{"formula": "NiLuLiSi", "sg": "F-43m", "xc": "DFT (PBEsol)", "formation energy per atom [eV atom⁻¹]": -0.60}
{"formula": "NiIrPt", "sg": "P3m1", "xc": "AM05", "remark": "doubtful: it includes the strain energy of another functional's geometry", "formation energy per atom [eV atom⁻¹]": 0.08}
{"formula": "Al6V2Ta3", "sg": "Cmmm", "xc": "DFT (PBEsol)", "formation energy per atom [eV atom⁻¹]": -0.13}
{"formula": "YO2", "sg": "I41/amd", "xc": "MS-PBEl", "formation energy per atom [eV atom⁻¹]": -2.47}
{"formula": "carbon dioxide", "sg": "Fm-3m", "xc": "DFT-LDA", "formation energy per atom [eV atom⁻¹]": 1.70}
{"formula": "IrTi5", "sg": "C2/m", "xc": "DFT-LDA", "remark": "doubtful: it includes the strain energy of another functional's geometry", "formation energy per atom [eV atom⁻¹]": -0.35}
{"formula": "CuHfSi", "sg": "P63/mmc", "xc": "DFT (PBEsol)", "formation energy per atom [eV atom⁻¹]": -0.61}
{"formula": "Hf3N2", "sg": "R-3c", "xc": "DFT (PBEsol)", "formation energy per atom [eV atom⁻¹]": -1.63}
{"formula": "MgCu5", "sg": "P-62m", "xc": "DFT-LDA", "remark": "doubtful: it includes the strain energy of another functional's geometry", "formation energy per atom [eV atom⁻¹]": -0.01}
{"formula": "Pd2Sc", "sg": "Fd-3m", "xc": "HSE06 hybrid DFT", "formation energy per atom [eV atom⁻¹]": -0.80}
{"formula": "Sn2ZrSe6", "sg": "P-3m1", "xc": "SG4", "remark": "doubtful: it includes the strain energy of another functional's geometry", "formation energy per atom [eV atom⁻¹]": -0.69}
{"formula": "Al6NiCu3Co2", "sg": "Pm", "xc": "r2SCAN meta-GGA", "formation energy per atom [eV atom⁻¹]": -0.42}
{"formula": "cobalt digermanide", "sg": "P42/mnm", "xc": "RPA@r²SCAN", "formation energy per atom [eV atom⁻¹]": 0.07}
{"formula": "CdTa4C2As", "sg": "P-6m2", "xc": "DFT-LDA", "remark": "doubtful: it includes the strain energy of another functional's geometry", "formation energy per atom [eV atom⁻¹]": -0.52}
{"formula": "PbSn4HgSe6", "sg": "P2/m", "xc": "r2SCAN meta-GGA", "formation energy per atom [eV atom⁻¹]": -0.40}
{"formula": "Sn6AuPt", "sg": "R-3", "xc": "DFT (PBEsol)", "formation energy per atom [eV atom⁻¹]": -0.20}